DFT results

unsupported (111) thin film of fluorite-structured CeO₂ (Fm-3m) with 8 cation layers, nothing adsorbed on either face | r2SCAN+rVV10 (remark: not checked against measurements) | mean interplanar spacing of cation planes 1 and 2 over both film surfaces, indexed from each surface inwards 3.111 Å | mean interplanar spacing of cation planes 2 and 3 over both film surfaces, indexed from each surface inwards 3.137 Å | mean interplanar spacing of cation planes 3 and 4 over both film surfaces, indexed from each surface inwards 3.136 Å | mean interplanar spacing of cation planes 4 and 5 over both film surfaces, indexed from each surface inwards 3.136 Å
amorphous Ga-Zn oxide (Ga:Zn = 1:5), O atom (bonded to 4 Zn; 3.58 Å from the defect) at interstitial H (charge -1; as a hydroxyl; nearest metals Ga at 2.4 Å, Zn at 2.5 Å, Zn at 2.5 Å, Zn at 2.6 Å and Zn at 3.0 Å) | r2SCAN meta-GGA (remark: such values missed their lab check; a learned potential made the glass; it may ionize in a larger cell; metals trap two of the electrons, and in HSE06 such forms are almost never as stable as charge +1; includes a lasting rearrangement of the glass) | ¹⁷O QCC (C_Q) 1.75 MHz | EFG tensor asymmetry 0.61
the gas-phase dissociative ionization e⁻ + Zr(MeCp)2Me(OMe) → Zr(MeCp)2(OMe) + CH3⁺ + 2 e⁻ | r2SCAN-D4//ωB97X-D3(BJ) (remark: not checked against measurements) | thermodynamic threshold energy at 0 K 12.46 eV
zinc-blende-type AlN alloyed with B at a cation fraction of 12.5%, relaxed lattice parameters and positions (zero stress), one Al₄₂B₆N₄₈ SQS, no configurational averaging | DFT (PBEsol) (remark: not checked against measurements) | total energy relative to the wurtzite structure 36.5 meV per formula unit
aqueous oxidation of the Si-As bond of SiH2(OH)-AsH2 (a cluster model of arsenic-doped silicon) by peracetic acid, stepwise oxidation mechanism, 3 additional explicit waters, etchant concentration 1 mol/L | ωB97M-V/SMD//B3LYP-D4 (remark: this method missed its lab check; B3LYP-D4 and ωB97M-V disagree, so the saddle may be misplaced) | gas-phase electronic energy component of the Gibbs free energy of activation at 25 °C 36.8 kJ/mol | continuum solvation contribution to the Gibbs energy of activation at 25 °C 7.0 kJ/mol | zero-point energy contribution to the Gibbs free energy of activation at 25 °C 1.6 kJ/mol | thermal enthalpy component of the free energy barrier at 25 °C 1.4 kJ/mol | entropic contribution (−TΔS‡) to the Gibbs free energy of activation at 25 °C 46.7 kJ/mol
β-Si₃N₄(0001) terminated with 6.0 NH₂ and 6.0 NH groups per nm², reaction N-H* + Ti(NMe2)4 → N-Ti(NMe2)3* + HNMe2 (first ligand exchange), cell cross-section 1.50 nm² parallel to the surface | ωB97M-V//r2SCAN+rVV10 (remark: r2SCAN+rVV10 missed its lab check on barriers; includes a rearrangement after desorption) | overall energy barrier including desorption (largest rise from any state to a later one) 1.36 eV
interstitial O₂ molecule in 1:3:6 amorphous In-Ga-Zn oxide (ratio In:Ga:Zn), site: beside a void, form at q = 0: triplet O₂, metal bonds: none on either O | r2SCAN meta-GGA (remark: a learned potential made the glass; not checked against measurements, and a related check on crystals missed; one site in one model; includes a lasting rearrangement of the glass) | (0/2−) charge transition level below the CBM 0.57 eV | (0/−) charge transition level below the CBM 0.67 eV | (−/2−) charge transition level below the CBM 0.48 eV
layered hexagonal (held flat) AlN with Lu on 16.7% of the cation sites, clamped to the wurtzite phase's (0001) plane at -1% biaxial strain, one quasi-random Al40Lu8N48 cell | DFT (PBEsol) (remark: not checked against measurements) | lattice constant a 3.182 Å | unit-cell dimension along the c axis 4.605 Å
amorphous 1:1:2 indium-gallium-zinc oxide, O atom (bonded to 1 Ga and 3 Zn; 2.60 Å from the defect) at interstitial H (charge +1; as a hydroxyl; nearest metals Ga at 2.3 Å, Zn at 2.4 Å, Zn at 2.5 Å, Zn at 2.6 Å and In at 3.1 Å) | HSE06 on r2SCAN geometries (remark: such values missed their lab check; a learned potential made the glass) | ¹⁷O QCC (C_Q) -1.07 MHz
the gas-phase reaction Ti(OMe)3(OtBu) → Ti(OH)(OMe)3 + Me2C=CH2 | ωB97M(2)//PBE0-D3(BJ) (remark: not checked against measurements) | enthalpy change of the reaction at 298 K 79.0 kJ/mol
the first intermediate in the aqueous cleavage of the Si-N bond of Si(NHSiH3)(OSiH3)(OH)-NHSiH3 (a cluster model of silicon oxynitride) by HF, 3 further explicit waters, etchant at 1 mol/L, associative path; at this point: adduct | ωB97M-V/SMD//B3LYP-D4 | Wiberg bond index of the Si–N bond to the leaving group 0.78 | intrinsic atomic orbital (IAO) charge on the Si center 1.83 e | leaving-nitrogen IAO charge -1.18 e | Wiberg bond order of the new Si–F bond 0.46
lead zirconate titanate 50/50 (Pb₂ZrTiO₆) (No. 160), As replacing Zr | r2SCAN with HSE06 band edges (remark: this method missed its lab check) | highest stable charge q 1 e | lower limit of the stable charge states -1 e
elemental ruthenium (Ru) (No. 194), In solute atom at an Ru lattice site, coherent TB on (101̄1), | r2SCAN meta-GGA | Bader charge of In on the tighter site in the fault plane 0.52 e | In nearest-neighbor distance, tighter site in the fault plane 2.629 Å | Bader charge of In far from the fault 0.58 e | nearest-neighbor distance of In far from the fault 2.719 Å | defect relaxation volume away from the fault, in the bulk-like region 5.8 Å^3
monoclinic (P21/c) ZrO2 with Y on 12.5% of the cation sites and Nb on 12.5% of the cation sites, stress-free, one quasi-random Zr24Y4Nb4O64 cell | HSE06 hybrid DFT (remark: not checked against measurements) | pseudocubic short-axis length 5.162 Å | length of the middle pseudocubic axis 5.205 Å | longest pseudocubic lattice parameter 5.346 Å
diamond-cubic Ge (Fd-3m), Si on Ge's site next to interstitial H, at the measured lattice, charge -1, C3v symmetry, local vibrational mode: the 3rd highest of 3, 2-fold degenerate | DFT (PBEsol) (remark: the cell may be too small) | harmonic frequency calculated in the 64-atom host supercell with one k-point 397 cm-1
gaseous AlMe(nPr)⁺, singlet, cation of: methyl(propyl)aluminium | ωB97X-D3(BJ) | shortest center-to-ligand Al-C distance 1.905 Å | longest centre–ligand distance r_max(Al–C) 1.915 Å | C–Al–C valence angle 170 degrees
the 180° domain wall on (21-30) in wurtzite ZnSe, an IDB* with a kink every 2½ cells, whose step moves those kinks | r2SCAN meta-GGA (remark: not checked against measurements) | wall energy 155.2 mJ/m² | ΔE‡ for a one-step displacement of the whole domain wall, per wall area 80.7 mJ/m² | polarization change across the domain wall 115.3 μC/cm2
W(CH₂)(CH₃)* dissociation to W(CH₃)* + CH₂* on Si-terminated WSi₂(112) (tetragonal phase) | harmonic transition-state theory on optB88-vdW//rev-vdW-DF2 (remark: the same calculation in rev-vdW-DF2 missed its lab check on barriers) | decadic logarithm of the forward rate coefficient in s⁻¹ at 200 °C 1.3 | decadic logarithm of the forward rate coefficient in s⁻¹ at 300 °C 3.5 | decadic logarithm of the forward rate coefficient in s⁻¹ at 400 °C 5.1
WC-type tantalum(III) nitride, P replacing Ta | r2SCAN meta-GGA (remark: not checked against measurements) | lowest principal value of the force dipole tensor (positive when it dilates the crystal) 0.8 eV | median of the three elastic dipole tensor eigenvalues (positive when the crystal tends to expand) 1.5 eV | largest principal value of the elastic dipole tensor (positive for lattice expansion) 2.6 eV
tantalum-doped R3m InGaZnO₄ with a dopant concentration of 3.1×10²¹ cm⁻³ (25% of the indium sites), crystal with separate Ga and Zn layers, neutral dopants in a periodic supercell, undoped r2SCAN lattice parameters, without SOC | TASK on r2SCAN geometries (remark: not checked against measurements; one dopant per cell can't show mixed charge states; dopant states pin the Fermi level, so the carrier count is an estimate) | number of delocalised electrons contributed per dopant 0.79
ferroelectric HfO₂ (space group Pca2_1) doped with aluminum at 12.5% of the cation sites in clusters of neighboring atoms and compensated by vacancies at 3.12% of the oxygen sites, no applied stress or strain, modeled with a Hf₂₈Al₄O₆₂ cell | DFT (PBEsol) (remark: not checked against measurements) | calculated energy band gap (counting any defect levels) 3.92 eV
O-terminated TiN(111) (1 ML of O on the sites of the next N layer, with H on one third of the O atoms), intact adsorbed O3, surface concentration Γ = 1.08 nm⁻² | r2SCAN on r2SCAN+rVV10 geometries (remark: an idealized termination; at best metastable, as a reacted form is lower; a bond of the surface opens) | WF after adsorption 4.54 eV
InGaZnO₄ with an amorphous structure, In atom (bonded to 5 O; 3.41 Å from the defect) at an O vacancy (charge 0; the missing O was bonded to 1 Ga and 3 Zn; nearest metals Zn at 1.7 Å, Zn at 1.8 Å, Ga at 1.8 Å, Zn at 2.6 Å and In at 3.4 Å) | HSE06 on r2SCAN geometries (remark: such values missed their lab check, which had only other elements; a learned potential made the glass) | QCC C_Q for In-115 -112 MHz
adsorption structure of B₂H₆ on bare, non-hydroxylated m-HfO₂(1̄11), adsorbed without dissociation, 0.76/nm² | r2SCAN+rVV10 (remark: at best metastable, as a reacted form is lower in r2SCAN+rVV10) | sum of the net atomic Bader charges over the adsorbate 0.01 e | ΔE_vac on adsorption -0.27 eV
gas-phase DEA reaction MoCl(OH) + e⁻ → Mo(OH) + Cl⁻ | r2SCAN-D4//ωB97X-D3(BJ) (remark: not checked against measurements) | thermodynamic threshold energy at 0 K 0.66 eV
dissociation of adsorbed CH₃C(O)N into adsorbed CH₂C(O)N and H on Cu(111) | harmonic transition-state theory on r2SCAN+rVV10//rev-vdW-DF2 (remark: the same calculation in rev-vdW-DF2 missed its lab check on barriers) | decadic logarithm of the forward rate coefficient in s⁻¹ at 200 °C -5.3 | decadic logarithm of the forward rate coefficient in s⁻¹ at 300 °C -2.3 | decadic logarithm of the forward rate coefficient in s⁻¹ at 400 °C -0.2 | log10 of the reverse rate constant in s⁻¹ at 300 °C, per site at unit coverages 7.1
2,2,6,6-tetramethyl-3,5-heptanedione (enol) adsorbed on hydroxylated monoclinic ZrO2(-111), with 4.5 bridging OH per nm², coverage 0.56 per nm², reacted: split into C11H19O2 (on Zr) and H (on O), 1 O-H bond opened | RPBE-D3//r2SCAN+rVV10 (remark: not checked against measurements; other products may be lower) | E_ads for reactive adsorption from the gas phase (negative if exothermic) -1.59 eV
amorphous In-Ga oxide (In:Ga = 1:1), Ga atom (bonded to 4 O; 3.11 Å from the defect) at an O vacancy (charge 0; the missing O was bonded to 2 In and 1 Ga; nearest metals In at 1.8 Å, In at 2.3 Å, Ga at 3.0 Å, Ga at 3.1 Å and Ga at 3.3 Å) | HSE06 on r2SCAN geometries (remark: such values missed their lab check; a learned potential made the glass; the sign means little, as η is near 1) | ⁷¹Ga quadrupole coupling C_Q (eQV_zz/h) -13.0 MHz
lead sulphide (PbS) (No. 225), slip by 1/6[1̄1̄2] on the (111) plane | LDA on r2SCAN geometries (remark: not checked against measurements; the crystal is soft or unstable, so it depends on the cell's height) | unstable stacking fault energy γ_usf with relaxation only normal to the slip plane 396 mJ/m² | generalized stacking fault energy (GSFE) at the end of the slip path, relaxed only normal to the fault plane 349 mJ/m²
TiN(001)/a-ZrO₂/TiN(001) MIM structure, O atom (bonded to 2 Zr at 1.99 to 2.16 Å and 1 Ti at 2.03 Å; 2.0 Å into the amorphous ZrO2 from the electrode's outer plane) in a stack | r2SCAN ΔSCF (remark: atoms' shifts narrowly missed their lab check; one small model of the interface; the stack has a lower, rebuilt form; the shift's zero is unsure by a few tenths of an eV) | O 1s core-electron binding energy shift (ΔCEBE), zeroed at the mean for amorphous ZrO₂ lying 3 to 5.5 Å from the metal -0.38 eV
unsupported 6-cation-layer (001) slab cleaved from ferroelectric o-HfO₂ (Pca21), polar axis c, 1×2 cell, with 2 × (OH⁻ added on the positive face and H⁺ added on the negative face), doped with 1 Nb for Hf and 1 N for O per 52 Å² cell, dopants in the outermost cation layer at the polarization's negative face | one-shot HSE06 on r2SCAN+rVV10 orbitals and geometries (remark: not checked against measurements; sensitive to the arrangement of H; the k-mesh can miss a band edge) | IP of the P+ surface 7.53 eV | ionisation energy I of the surface with negative bound charge 7.75 eV | EA of the positively polarized surface 2.33 eV | χ (P⁻ surface) 2.55 eV | calculated energy band gap (counting any surface states) 5.20 eV
zinc monoxide (ZnO), defect pair of F replacing O and a vacancy on the Zn sublattice, charge 0, spin 1/2, about C1 symmetry, nucleus: Zn with 4 O at 1.93 to 2.01 Å, 2.01 Å from the atom with the most spin | r2SCAN on HSE06 geometries (remark: the isotropic part lacks core polarization) | isotropic hyperfine coupling constant of ⁶⁷Zn -17.9 MHz | ⁶⁷Zn anisotropic hyperfine constant b (A∥ = a + 2b) 2.66 MHz